Computed values

Zn2BN2Cl in C2/c by HSE06 -> formation enthalpy -0.66 eV per atom
ScHf3Ti2 in P-62m by HSE06 (remark: doubtful: it includes the strain energy of another functional's geometry) -> formation enthalpy 0.03 eV per atom
Rb2ZnO2 in I4/mmm by r2SCAN -> formation enthalpy -1.42 eV per atom
Al2PBi in I-42d by PET-MAD-S 1.6 (machine-learned potential) -> formation enthalpy -0.30 eV per atom
CdRbKFCl3 in Imm2 by LDA -> formation enthalpy -2.00 eV per atom
SnCoBa2 in R3m by LDA (remark: doubtful) -> formation enthalpy -0.18 eV per atom
Zn2Nb in I4/mmm by r2SCAN+rVV10 -> formation enthalpy -0.14 eV per atom
Hg5MnSe2Te4 in P3m1 by r2SCAN+rVV10 (remark: not the ground state) -> formation enthalpy -0.23 eV per atom
MgGeAs2 in I-42d by HSE06 -> formation enthalpy -0.35 eV per atom
ordered Zn0.4Cd0.6S0.6Se0.4 in R3m by MACE-MPA-0 (machine-learned potential) -> formation enthalpy -0.65 eV per atom
HfTiWPd in P4mm by HSE06 (remark: doubtful: it includes the strain energy of another functional's geometry) -> formation enthalpy -0.36 eV per atom
LaKSe2 in P-3m1 by PET-OMAD-S (machine-learned potential) -> formation enthalpy -1.66 eV per atom